{"compound": "ScTaNi₂Ga₂", "space_group": "Pmc2₁, #26", "system": "at the lattice parameters of ScTaPt₂Ga₂", "method": "r2SCAN", "density of electronic states g(E) within roughly 0.4 eV on either side of the Fermi level [states/eV per atom]": 0.734}